Simulation summary

(0001) face of ruthenium with 25% of its hcp hollows filled by oxygen in a 2×2 superstructure, intact adsorbed BH3, surface coverage 0.99 nm⁻² / r2SCAN on r2SCAN+rVV10 geometries (remark: at best metastable, as a reacted form is lower) / work function with the adsorbate 5.24 eV
dissociative ionization of gas-phase IrClBr by electron impact to give IrBr⁺ + Cl + 2e⁻ / PBE0-D3(BJ)//ωB97X-D3(BJ) (remark: not checked against measurements) / thermochemical threshold energy at 0 K 12.78 eV
CH4* on γ-TiAl(110) with Al termination / RPBE//rev-vdW-DF2 (remark: the same calculation in rev-vdW-DF2 missed its lab check) / adsorption energy (negative if bound) 0.04 eV
F–H bond scission of HF* to F* + H* over Ir(211) / harmonic transition-state theory on RPBE//rev-vdW-DF2 / log10 of the forward rate constant in s⁻¹ (200 °C) 9.4 / log10 of the forward rate constant in s⁻¹ (300 °C) 9.8 / log10 of the forward rate constant in s⁻¹ (400 °C) 10.1 / log10 of the backward rate constant in s⁻¹ (300 °C, per site at unit coverages) 4.2 / log10 of the reaction probability per collision from the gas (300 °C) -4.1
a-InGaZnO4 cooled at a rate of 3 × 10¹² K/s, O atom (bonded to 1 In and 3 Zn; 2.63 Å from the defect) at interstitial H (charge -1; as H on metal; nearest metals Zn at 1.6 Å, In at 1.8 Å, In at 3.4 Å, In at 3.4 Å and Zn at 3.4 Å) / DFT (r2SCAN) (remark: not checked against measurements; a learned potential made the glass; usually not the lowest form at this charge; includes a lasting rearrangement of the glass; without the cell's charged background, about 0.2 eV higher per unit of positive charge; with the core hole its sign may differ) / initial-state O 1s binding-energy shift (relative to its element's mean in the defect-free film) -0.34 eV / initial-state O 1s binding-energy shift (relative to the same atom without the defect) -0.15 eV
gas-phase reaction SiH3Me → SiH3 + Me / PBE0-D3(BJ) / Si-C distance to the leaving ligand in the reactant 1.870 Å / total Wiberg-Mayer bond order to the leaving ligand 0.95 / relaxed force constant of the bond that breaks 289 N/m / Bader charge on the leaving ligand in the reactant -0.68 e / electronic dissociation energy to unrelaxed fragments 414 kJ/mol
neutral complex [SeO(OH)2] in water, three-coordinate pyramidal, singlet / ωB97M-V/SMD//B3LYP-D4 with no outer waters / intrinsic atomic orbital charge on Se 1.79 e / intrinsic atomic orbital charge on the oxo ligand -1.00 e / mean intrinsic atomic orbital charge per hydroxide ligand -0.40 e / intrinsic atomic orbital charge on the most positive H 0.423 e
gas-phase reaction Ir(acac)(cod) → Ir(cod) + acac, acac: acetylacetonate, cod: 1,5-cyclooctadiene / a collision-limit estimate on PBE0-D3(BJ) with Lindemann falloff (remark: not checked against measurements) / log10 of an upper bound on the rate constant in s⁻¹ (300 °C, in 100 Pa of N2) -22.1
gallium monoarsenide, gallium-site aluminum (Al_Ga), electrically neutral / hybrid DFT (HSE06) / distance from Al to As (the 4 nearest As) 2.45 Å / stretching force constant between Al and As (the 4 nearest As) 6.2 eV/Å²
W_4 on TiN(111) whose next N layer is fully replaced by O, lowest-energy isomer identified, without surface reaction / r2SCAN+rVV10 (remark: this method missed its lab check; rests on an intact structure that is metastable against reacting with the surface; an idealized termination) / energy to detach one atom as an isolated adatom 2.30 eV / energy to split into adsorbed clusters of 2 and 2 atoms 3.49 eV
gas-phase reaction V(NEt2)4 + H2O → V(NEt2)3(OH) + HNEt2 / r2SCAN-D4//PBE0-D3(BJ) (remark: not checked against measurements) / reaction enthalpy at 298 K -38.5 kJ/mol
a-InGaZnO (In:Ga:Zn = 3:1:2) with one O atom replaced by N, on a threefold-coordinated O site with In neighbors at 2.03, 2.05 and 2.08 Å in the pristine host / DFT (r2SCAN) (remark: a learned potential made the glass; not checked against measurements, and a related check on crystals missed; one site in one model; in a larger cell the conduction band may take its electrons) / reaction energy of filling the O vacancy (negative if favourable) (from ½N2, charge 0 when empty and -1 when filled, Fermi level at the conduction band minimum) 1.17 eV / reaction energy of filling the O vacancy (negative if favourable) (from ½N2, charge +2 when empty and -1 when filled, Fermi level at the conduction band minimum) 0.57 eV
free pair of neutral silicon and lead atoms, lowest-energy state found, separate α and β spatial orbitals / scalar-relativistic r2SCAN / net number of unpaired spins (1.2 Å apart) 0.00 / net number of unpaired spins (1.3 Å apart) 0.00 / net number of unpaired spins (1.4 Å apart) 0.00 / net number of unpaired spins (1.5 Å apart) 0.00 / net number of unpaired spins (1.6 Å apart) 0.00 / net number of unpaired spins (1.8 Å apart) 0.00
H/Si(100), coverage 1.7 H nm⁻², adsorbed on the clean p(2×2) buckled-dimer reconstruction, removal of one surface atom as SiH(g), 1.18 nm² surface cell / rev-vdW-DF2//r2SCAN+rVV10 (remark: not checked against measurements; an upper bound) / removal energy (at the easiest site found, with any ligands taken from the surface) 6.32 eV
the aqueous cleavage of the Zn-O bond of Zn(OH)(H2O)2-OIn(OH)2(H2O) (a cluster model of an oxide of In, Ga, Zn or Sn, such as IGZO or ITO) by oxalic acid, 3 further explicit waters, etchant at 1 mol/L, a path on which the metal first binds the new group / r2SCAN-D4/SMD//B3LYP-D4 (remark: this method missed its lab check; includes the metal's uptake of water; the metal may hold too few waters; forms with a further bridge, which can be much lower, were left out) / Gibbs energy of the reactant complex relative to the separated reactants (25 °C) -62.6 kJ/mol / Gibbs energy of the first transition state relative to the separated reactants (Zn-O forms, 25 °C) -58.1 kJ/mol / Gibbs energy of the first intermediate relative to the separated reactants (with the bond whole and a new group other than water on the metal, 25 °C) -79.2 kJ/mol / Gibbs energy of the second intermediate relative to the separated reactants (with the bond whole and a new group other than water on the metal, 25 °C) -104.6 kJ/mol / Gibbs energy of the product complex relative to the separated reactants (25 °C) -74.2 kJ/mol
adlayer of Me-amd on Al-terminated RuAl(100), 1.61 nm² cell, Me-amd: N,N'-dimethylacetamidinate / optB88-vdW//rev-vdW-DF2 (remark: not checked against measurements) / mean formation energy per adsorbate (0.6 per nm², against CH4(g), NH3(g) and H2(g)) 1.89 eV / mean formation energy per adsorbate (1.2 per nm², against CH4(g), NH3(g) and H2(g)) 1.84 eV / mean formation energy per adsorbate (1.9 per nm², against CH4(g), NH3(g) and H2(g)) 1.84 eV / mean formation energy per adsorbate (2.5 per nm², against CH4(g), NH3(g) and H2(g)) 1.81 eV / mean formation energy per adsorbate (3.1 per nm², against CH4(g), NH3(g) and H2(g)) 1.92 eV / mean formation energy per adsorbate (3.7 per nm², against CH4(g), NH3(g) and H2(g)) 2.18 eV